{"compound": "BiNbTi6", "space_group": "Amm2", "method": "r2SCAN", "3d-projected electron count per Ti site in the occupied bands": 2.9, "EF-referenced center of mass of the occupied Ti 3d partial DOS [eV]": -1.16, "4d-projected electron count per Nb site in the occupied bands": 4.6, "EF-referenced center of mass of the occupied Nb 4d partial DOS [eV]": -1.32, "6s-projected electron count per Bi site in the occupied bands": 1.6, "EF-referenced center of mass of the occupied Bi 6s partial DOS [eV]": -12.05}
{"compound": "RbAgGeF6", "space_group": "P312", "method": "r2SCAN", "me* [mₑ]": 0.65}
{"compound": "V6MoRu5", "space_group": "Cmmm", "method": "r2SCAN", "calculated E_gap [eV]": 0.00}
{"compound": "MgHfZnSn", "space_group": "Pmmm", "method": "r2SCAN", "imaginary part of the interband dielectric function at 3 eV": 17, "imaginary part of the interband dielectric function at 5 eV": 12}
{"compound": "NaPb2LaCl8", "space_group": "P2/m", "method": "r2SCAN+rVV10 shifted to the HSE06 gap", "refractive index at 589 nm at 29° to the c axis": 1.89, "589 nm refractive index along an indicatrix axis inclined at 29° to a": 1.91, "nb(589 nm)": 1.94}
{"compound": "Cu3Te4", "space_group": "C2/m", "method": "r2SCAN", "Cu 3d partial density of states at the Fermi level per eV per Cu atom": 0.21, "Te 5s partial density of states at the Fermi level per eV per Te atom": 0.018, "Te 5p partial density of states at the Fermi level per eV per Te atom": 0.68}
{"compound": "AlGa3Ni4Y2", "space_group": "P-4m2", "method": "r2SCAN", "⟨q_Bader⟩(Y) [e]": 1.75, "⟨q_Bader⟩(Ni) [e]": -1.03, "⟨q_Bader⟩(Ga) [e]": -0.27, "⟨q_Bader⟩(Al) [e]": 1.41}
{"compound": "GeIr4La2P3", "space_group": "P-4m2", "method": "r2SCAN", "⟨q_Bader⟩(La) [e]": 1.59, "⟨q_Bader⟩(Ir) [e]": -0.70, "⟨q_Bader⟩(Ge) [e]": 0.39, "⟨q_Bader⟩(P) [e]": -0.26}
{"compound": "CoGd5Sb2", "space_group": "Pnma", "method": "r2SCAN+rVV10", "first-neighbor distance r(Gd–Co) [Å]": 2.68, "first-neighbor distance r(Gd–Sb) [Å]": 3.15}
{"compound": "AlOZr6", "space_group": "R-3", "method": "r2SCAN", "mean atomic volume [Å³ per atom]": 19.8}
{"compound": "Au6MnZn2", "space_group": "C2/m", "method": "r2SCAN", "plasma energy [eV]": 5.40, "root-mean-square Fermi velocity [×10⁵ m/s]": 8.44, "ρ·λ [×10⁻¹⁶ Ω m²]": 14.9, "minimum plasma frequency [eV]": 4.62, "maximum Drude plasma frequency [eV]": 6.25, "best-axis ρλ [×10⁻¹⁶ Ω m²]": 11.4}
{"compound": "Br8CrCsSn2", "space_group": "P-1", "method": "r2SCAN+U+rVV10", "first-neighbor distance r(Cr–Br) [Å]": 2.51, "first-neighbor distance r(Sn–Br) [Å]": 2.74, "first-neighbor distance r(Cs–Br) [Å]": 3.56}